Simulation summary

Task: estimate the DFT (r2SCAN) result for an O vacancy with added 2 F near the interface of amorphous HfO2 on amorphous SiO2 (model 2) (0.3 Å into the amorphous HfO2 from interface 1) (remark: one site in one model; not checked against measurements).
Answer: total binding energy with respect to 2 isolated F atoms (positive = stable), with the charge state held at 0 11.55 eV and binding energy of 2 F relative to free atoms (positive = bound), with the Fermi level at the conduction band minimum of amorphous HfO₂ 11.55 eV

Q: What does hybrid DFT (HSE06) give for an O vacancy with added 2 F near the interface of SiO2 on Si(001) (model 2) (0.8 Å into the Si from interface 1) (remark: one site in one model; not checked against measurements)?
A: The total binding energy with respect to 2 isolated F atoms (positive = stable), with the charge state held at 0 is 8.73 eV, the binding energy relative to 2 atomic F (positive if bound), EF = 0 at the Si VBM is 8.73 eV, the dissociation energy into 2 free F atoms, Fermi level at midgap of Si is 8.73 eV and the E_bind (positive = bound) referenced to 2 F atoms in vacuum, EF = EC of Si is 8.73 eV.